Computed values

MoCl5 adsorbed on a full inhibitor layer of pyridine (bound by pyridine → C5H4N* + ½ H2; 4.2 per nm²), less one molecule per cell, on bare platinum(111) (supercell area 1.67 nm², p_gas = 10 Pa) was studied in transition-state theory on r2SCAN+rVV10 (remark: not checked against measurements; the inhibitors move aside, over an unknown barrier; with estimated vibrations), where its log10(θ) at adsorption-desorption equilibrium for the intact molecule, 400 °C, reactions ignored equals 0.0.
The reaction [C8H17S]* + Ru(tmm)(CO)3 → [C8H17S]Ru(tmm)(CO)2* + CO (Ru(tmm)(CO)3 = tricarbonyl(trimethylenemethane)ruthenium) at a full inhibitor layer of 1-octanethiol (bound by OctSH → C8H17S* + ½ H2; 5.6 per nm²) on bare TiN(100) surface (supercell area 1.78 nm², p_gas = 10 Pa) was studied in transition-state theory on rev-vdW-DF2//r2SCAN+rVV10 (remark: not checked against measurements; a structure isn't fully relaxed; from a constrained structure, not a true saddle; with estimated vibrations), where its log k (base 10, k in s⁻¹) for the surface reaction from the adsorbed state at 250 °C equals -103.2.
RuO4 adsorbed on monoclinic HfO₂(1̄11) hydroxylated to 2.3 OH/nm² at terminal sites and 2.3 OH/nm² at bridging sites (in-plane cell area 1.31 nm²) was studied in r2SCAN+rVV10 (remark: not checked against measurements), where its E_ads of the molecule (negative = bound) equals -1.52 eV.
Within transition-state theory on optB88-vdW//r2SCAN+rVV10, the reaction [C4H11O3Si]* + HfCp(NMe2)3 → NMe2* + [C4H11O3Si]Hf(C5H5)(NMe2)2* (HfCp(NMe2)3 = (cyclopentadienyl)tris(dimethylamido)hafnium) at a full inhibitor layer of butyltrihydroxysilane (bound by Si(nBu)(OH)3 → SiC4H11O3* + ½ H2; 5.4 per nm²) on bare Cu(111) (1.48 nm² cell, gas at 10 Pa) (remark: not checked against measurements; a surface atom is drawn up, over an unknown barrier; an inhibitor lifts off the surface, over an unknown barrier; from a constrained structure, not a true saddle; the final products' energy is unknown; the reference layer relaxed to a lower form; with estimated vibrations) is found to have a lg(r_net / s⁻¹) per site, competing pathways excluded, T = 150 °C of -39.6, a lg(r_net / s⁻¹) per site, competing pathways excluded, T = 250 °C of -32.5 and a lg(r_net / s⁻¹) per site, competing pathways excluded, T = 350 °C of -27.7.
The reaction [C6H5N]H* + Mo(NMe2)4 → [C6H5N]Mo(NMe2)3* + HNMe2 (Mo(NMe2)4 = tetrakis(dimethylamido)molybdenum) at a full inhibitor layer of aniline (bound by aniline → C6H6N* + ½ H2; 2.7 per nm²), less one molecule per cell, on bare tungsten(110) (supercell area 1.48 nm², p_gas = 10 Pa) was studied in transition-state theory on optB88-vdW//r2SCAN+rVV10 (remark: not checked against measurements; its electronic state is in doubt; with estimated vibrations), where its log k (base 10, k in s⁻¹) for the surface reaction from the adsorbed state at 250 °C equals -0.8.
Si(NCO)4 adsorbed on methylated amorphous SiO₂ as a model for SiOCH, with 2.8 Si–CH₃ nm⁻² and 1.4 OH nm⁻² (in-plane cell area 1.45 nm²) was studied in transition-state theory on HSE06-D3(BJ)//r2SCAN+rVV10 (remark: not checked against measurements; one patch of a glass that a learned potential made; the slab may have a lower form), where its Arrhenius desorption activation energy of the intact molecule at 250 °C equals 0.84 eV, its log10 of the molecular desorption rate constant in s⁻¹ at 150 °C equals 9.5, its log10 of the molecular desorption rate constant in s⁻¹ at 250 °C equals 11.4 and its log10 of the molecular desorption rate constant in s⁻¹ at 350 °C equals 12.7.
Within HSE06-D3(BJ)//r2SCAN+rVV10, the reaction Ru(acac)(CO)2* + H2 → RuH(CO)2* + Hacac on β-Si3N4(0001) with 6.0 OH and 6.0 NH per nm², carrying the product of O-H* + Ru(acac)2(CO)2 → O-Ru(acac)(CO)2* + Hacac (in-plane cell area 1.50 nm²) (remark: not checked against measurements; the precursor's own reaction is doubtful; the slab has a lower form) is found to have an activation energy from the adsorbed state of 0.77 eV, an apparent barrier (transition state vs. separated reactants) of 0.27 eV, a reaction energy to the adsorbed products, relative to the separated reactants of -0.87 eV, a ΔE_r for non-interacting reactants going to non-interacting products of 0.33 eV and an energy of desorption of the volatile product of 1.20 eV.
Within transition-state theory on optB88-vdW//r2SCAN+rVV10, the reaction O-[C4H12NSi]* + MoO2Cl2 → O-MoO2Cl* + [C4H12NSi]Cl at a full inhibitor layer of bis(dimethylamino)dimethylsilane (bound by SiMe2(NMe2)2 + H* → SiC4H12N* + C2H7N; 2.0 per nm²), less one molecule per cell, on a-MoO₃ with 4.1 OH/nm² (Mo native oxide model) (supercell area 1.46 nm², p_gas = 10 Pa) (remark: not checked against measurements; one patch of a glass that a learned potential made; with estimated vibrations) is found to have a log k (base 10, k in s⁻¹) for the surface reaction from the adsorbed state at 400 °C of 1.4.
Within transition-state theory on r2SCAN+rVV10, the reaction Ge-H* + RuO4 → Ge-(RuO4·H)* on Si0.5Ge0.5(100), with OH on each dimer's Si and H on its Ge, on alternate sides of the row (1.22 nm² cell, gas at 10 Pa) (remark: this method missed its lab check on sticking probabilities; a lower, reacted state exists; an electron probably moves on adsorption; its electronic state is in doubt; one random arrangement of the alloy) is found to have an Arrhenius activation energy referenced to the adsorbed state at 250 °C of 0.14 eV, a log10 of the attempt frequency for reaction from the adsorbed state in s⁻¹ at 250 °C of 12.0 and a log k (base 10, k in s⁻¹) for the surface reaction from the adsorbed state at 250 °C of 10.7.
The reaction O-H* + MoO2Cl2 → O-MoO2Cl* + HCl at a full inhibitor layer of butylsilane (bound by SiH3(nBu) + H* → SiC4H11* + H2; 2.7 per nm²) on amorphous Al₂O₃ surface bearing 7.2 OH groups per nm² (supercell area 1.11 nm², p_gas = 10 Pa) was studied in transition-state theory on HSE06-D3(BJ)//r2SCAN+rVV10 (remark: not checked against measurements; one patch of a glass that a learned potential made; the slab has a lower form; with estimated vibrations), where its Arrhenius activation energy referenced to the adsorbed state at 400 °C equals 0.44 eV, its log k (base 10, k in s⁻¹) for the surface reaction from the adsorbed state at 400 °C equals 9.9, its decadic logarithm of the reverse reaction rate constant, k in s⁻¹, at 400 °C equals 10.7 and its log10 of the reactive sticking coefficient at 400 °C equals -1.5.
H2 adsorbed on Si(100)-(2×1), with one H on each dimer atom, carrying the product of Mo(C6H6)2 → Mo(C6H6)* + C6H6 (supercell area 1.18 nm², p_gas = 10 Pa) was studied in transition-state theory on HSE06-D3(BJ)//r2SCAN+rVV10 (remark: not checked against measurements; a bond of the adsorbed molecule is much longer than in the gas; the precursor's own reaction is doubtful), where its log10(θ) at adsorption-desorption equilibrium for the intact molecule, 250 °C, reactions ignored equals -3.0.
The reaction [C4H9S]* + MoCl5 → Cl* + [C4H9S]MoCl4 at a full inhibitor layer of butanethiol (bound by BuSH + OH* → C4H9S* + H2O; 5.8 per nm²) on (0001) facet of hexagonal La₂O₃ bearing 10.0 hydroxyl (OH) groups per square nanometer (in-plane cell area 1.20 nm²) was studied in HSE06-D3(BJ)//r2SCAN+rVV10 (remark: not checked against measurements; its electronic state is in doubt; other bonds change too; the slab has a lower form; the surface has many forms, and lower ones may exist), where its reaction energy to the adsorbed products, relative to the separated reactants equals -1.57 eV.